1. Cs2K2AuCl3 [P4/mmm]: MACE-MPA-0 (machine-learned potential) aggregate shear-wave velocity V_S 1.277 km s⁻¹, elastic-constant Debye temperature T_D 124.3 K
2. Na5H3F2 [#12]: DFT-PBEsol aggregate shear-wave velocity V_S 3.480 km s⁻¹, elastic-constant Debye temperature T_D 484.9 K
3. In2ZnHfN4 [Pm]: DFT-PBEsol aggregate shear-wave velocity V_S 2.575 km s⁻¹, elastic-constant Debye temperature T_D 353.8 K
4. YCuSnSe3 [Ama2]: DFT-r2SCAN aggregate shear-wave velocity V_S 1.843 km s⁻¹, elastic-constant Debye temperature T_D 210.1 K
5. Ba2Zn4AlGaSn2 [#38]: PET-OMat-S (machine-learned potential) aggregate shear-wave velocity V_S 1.959 km s⁻¹, elastic-constant Debye temperature T_D 223.1 K
6. Ba8Zn3Cd [C2/m]: PET-MAD-S 1.6 (machine-learned potential) aggregate shear-wave velocity V_S 1.467 km s⁻¹, elastic-constant Debye temperature T_D 137.2 K
7. InAsO4 (indium(III) arsenate) [#63]: DFT-r2SCAN aggregate shear-wave velocity V_S 2.874 km s⁻¹, elastic-constant Debye temperature T_D 403.5 K
8. NaCuHgHfSSe3 [#1]: DFT-PBEsol aggregate shear-wave velocity V_S 1.264 km s⁻¹, elastic-constant Debye temperature T_D 144.3 K
9. Na2Li2Zn2SeS3 [#8]: DFT-r2SCAN aggregate shear-wave velocity V_S 2.816 km s⁻¹, elastic-constant Debye temperature T_D 349.9 K
10. ordered Ge0.2Si0.8 [#12]: DFT-PBEsol aggregate shear-wave velocity V_S 4.473 km s⁻¹, elastic-constant Debye temperature T_D 538.5 K
11. CuAgCdGeS3Se [#1]: PET-OMat-S (machine-learned potential) aggregate shear-wave velocity V_S 2.063 km s⁻¹, elastic-constant Debye temperature T_D 243.6 K
12. BaSr2Ca3Si2Cl4 [#5]: DFT-PBEsol (remark: doubtful: it relaxed to a cell whose proportions differ from the given one's by over 8%) aggregate shear-wave velocity V_S 2.278 km s⁻¹, elastic-constant Debye temperature T_D 246.3 K